Simulation summary

Compound & Space group & Theory & Result \\
\hline
Sr$_5$Nb$_4$O$_{15}$ (strontium niobium oxide) & P$\bar{3}$c1 & DFT-r2SCAN & Pugh's ratio B/G 1.99; longitudinal acoustic velocity 6.37 km s⁻¹; transverse elastic wave velocity v$_t$ 3.49 km s⁻¹; average speed of sound 3.89 km s⁻¹; Debye temperature 489 K; minimum lattice thermal conductivity κ$_{min}$ 1.3 W/(m K) \\
BaLi$_2$P$_2$O$_7$ & C2/c & r2SCAN + SOC & valence-band spin splitting 0.00 meV; linear spin-splitting coefficient for holes 0.00 eV Å; magnitude of the conduction-band spin splitting 0.00 meV; spin-splitting parameter α of the conduction band 0.00 eV Å \\
K$_4$CaCl$_6$ (potassium calcium chloride) & R$\bar{3}$c & r2SCAN+rVV10 & m$_e$* (DOS) 0.46 m_0; N$_c$ at 300 K 7.8e+18 per cm³; gap to the next-higher conduction band 0.92 eV; m$_h$* 13 m_0; DOS effective mass m*$_{DOS}$ (holes) 20 m_0; hole effective density of states (Nv) at 300 K 2.2e+21 per cm³ \\
intermetallic FeCuAl$_2$ & P4/mmm & DFT-r2SCAN & volume scaling exponent of the magnetic moment 3.00; inverse volume compressibility 135 GPa \\
AgPb2IBr4 & C2/m & r2SCAN+rVV10 & electron effective mass along [010] 0.36 m_0; effective mass of electrons at an angle of 13° to the crystallographic c axis 0.47 m_0; effective mass of electrons at an angle of 13° to the normal of the (100) plane 1.8 m_0 \\
intermetallic SrLa$_2$Au$_3$ & P4/mmm & DFT-r2SCAN & theoretical band-gap energy (incl. SOC) 0.00 eV \\
La2PdS3 & C2/c & r2SCAN+rVV10 & theoretical E$_g$ (direct) 1.34 eV \\
Pd$_2$Co$_2$AsP & P4mm & DFT-r2SCAN & Co 3d PDOS per atom integrated over occupied states 8.0; centroid of the occupied Co 3d PDOS (E$_F$ = 0) -2.29 eV; Pd 4d PDOS per atom integrated over occupied states 9.2; centroid of the occupied Pd 4d PDOS (E$_F$ = 0) -3.55 eV; As 4s PDOS per atom integrated over occupied states 1.6; centroid of the occupied As 4s PDOS (E$_F$ = 0) -12.73 eV \\
MgMn$_3$O$_7$ (magnesium manganese oxide) & R$\bar{3}$ & r2SCAN+U & m$_h$* (ab plane) 5.5 m_0; m$_h$* (∥ c) 7.1 m_0 \\
RbBaPTe4 & P21/m & r2SCAN+rVV10 & Rb-site V$_{zz}$ -2.49 ×10²¹ V/m²; EFG asymmetry (Rb) 0.49; Rb quadrupolar coupling constant C$_Q$ (absolute value) 8.04 MHz; Rb NQR frequency ν$_{NQR}$ (highest line) 4.18 MHz; Ba-site V$_{zz}$ -6.50 ×10²¹ V/m²; EFG asymmetry (Ba) 0.04 \\
intermetallic Sc$_3$Ir$_2$Zn & P4/mmm & DFT-r2SCAN & DOS at E$_F$ with SOC 0.29 per eV per atom; cohesive energy with SOC 5.27 eV per atom \\
intermetallic Mg$_5$Pd$_3$ & I4/mcm & DFT-r2SCAN & closest Mg–Mg contact distance 2.67 Å; closest Pd–Pd contact distance 2.67 Å; shortest Mg–Pd distance 2.70 Å \\
Sr$_4$Ba$_2$Sb$_3$F$_2$ & I4/mmm & r2SCAN+rVV10 & DOS at E$_F$ with SOC 0.58 per eV per atom \\
intermetallic La$_6$AgGa$_2$ & Immm & DFT-r2SCAN & ΔH$_f$ -0.35 eV per atom \\
intermetallic ZrIrPt$_2$ & P4/mmm & DFT-r2SCAN & shear modulus μ 127 GPa; elastic modulus 326 GPa; Poisson's ratio ν 0.29; theoretical density 17.5 g/cc; inverse volume compressibility 258 GPa; universal elastic anisotropy index 0.23 \\
plutonium disulfide (PuS$_2$) & P4/nmm & DFT-r2SCAN & ω$_p$ 3.80 eV; r.m.s. Fermi speed 6.00 ×10⁵ m/s; ρλ 23.4 ×10⁻¹⁶ Ω m²; lowest free-carrier plasma energy 0.14 eV; maximum plasma frequency 4.66 eV; ρλ along the most favorable axis 15.6 ×10⁻¹⁶ Ω m² \\